Computed values

1. Y2O2(CN2) in P-3m1: HSE06 hybrid DFT calculated minimum vertical gap between the valence and conduction bands 5.21 eV, calculated E_g^SOC 5.20 eV, ρ_calc 4.28 g/cm³, E_hull (compound itself excluded from the hull) -58 meV per atom
2. WO3 in P21/c, (001) surface: r2SCAN meta-GGA ionization energy 8.1 eV
3. monoclinic wolframite ScNbO4: r2SCAN+rVV10 vertical energy gap from the conduction band edge to the next band up 0.11 eV, closest approach in energy of the top valence band to the next lower band around the VBM 0.00 eV, lowest hole effective mass in any crystal direction 2.12 m₀, largest principal effective mass of holes 4.97 m₀, depth of the highest opposite-spin valence state below the valence band maximum 0.00 eV, vertical energy spacing from the valence band edge to the next band below 0.28 eV
4. ordered BeTe0.6Se0.4 in I-4m2: r2SCAN meta-GGA mean atomic volume 20 Å³ per atom
5. SrGaO(BO3) in Pnma: HSE06 hybrid DFT formation energy from the elements -2.5 eV per atom
6. MnCo6Al5 in Cmmm, (131) surface: r2SCAN meta-GGA specific surface energy 2.5 J/m²
7. HfTaN2 in Pbcm, selenium interstitial (Se_i): r2SCAN meta-GGA (remark: with one N atom pushed out of its site) relaxation volume Ω_rel of an interstitial selenium atom 28.9 Å^3
8. LaGe in Pnma: PBEsol, Reuss's bound at 300 K PBEsol Reuss bulk modulus K_R at 300 K 67.3 GPa
9. TiIrZn in P-3m1, (0001) surface: r2SCAN meta-GGA specific surface energy 1.7 J/m²
10. RhHf7O16 in P1, (010) surface: r2SCAN meta-GGA (remark: may be polar) specific surface energy 1.4 J/m²
11. orthorhombic BiMnO3: r2SCAN meta-GGA formation energy from the elements -1.7 eV per atom
12. Y3Zn7Ga4 in C2/m: r2SCAN meta-GGA mean atomic volume 18 Å³ per atom